| compound | space group | system | method | remark | result |
|---|---|---|---|---|---|
| MgAg2SiS4 | P-42m, tetragonal | - | PBEsol | - | elastic Debye temperature 263.7 K |
| Ga6P2AsSb3 | P3m1, trigonal | - | SevenNet-l3i5 (machine-learned potential) | - | formation energy -0.22 eV/atom |
| La4N3 | I4/mmm, tetragonal | - | PBEsol | - | computed band gap 0.00 eV |
| Hg2At3Br | Cm, monoclinic | - | rVV10 | - | volume 39.2 Å³/atom |
| CsLuS2O8 | P-3m1 | - | r2SCAN+D3(BJ)-ATM | - | lowest optical phonon at the zone centre (negative if imaginary) -71.75 cm⁻¹; mean electronic relative permittivity 2.364; long-wavelength refractive index (mean over directions) 1.538; birefringence (extraordinary less ordinary index) -0.017 |
| YCo2Ni2Sn | Cmmm | - | PET-OMat-S (machine-learned potential) | - | bulk modulus 123 GPa |
| Sr5TeS3Se | Cm, monoclinic | - | r2SCAN | - | longitudinal speed of sound in a polycrystal 4.593 km/s; transverse speed of sound in a polycrystal 2.728 km/s; elastic Debye temperature 288.9 K |
| wurtzite MgSe | P63mc | +1.5% biaxial strain in the (11-20) plane, other dimensions held | BEEF-vdW | - | energy relative to the unstrained cell 3.677 meV/atom; mean in-plane stress, positive in tension 1.434 GPa |
| Cd3SeSTe | C2221, orthorhombic | - | revPBE0 | - | bulk modulus 46 GPa |
| Sc2ZrMg | Pmmm, orthorhombic | - | PBEsol | - | longitudinal speed of sound in a polycrystal 5.047 km/s; transverse speed of sound in a polycrystal 2.720 km/s; elastic Debye temperature 318.9 K |
| LaLuNb2O8 | I-4, tetragonal | - | PBEsol | doubtful: the cell and its end members may not have kept one structure | energy of mixing from LaNbO4 and LuNbO4 in the I41/a structure 20.34 meV/atom |
| GaBiSe4 | Cmmm | - | PBEsol+D3(BJ) | - | volume 25.9 Å³/atom |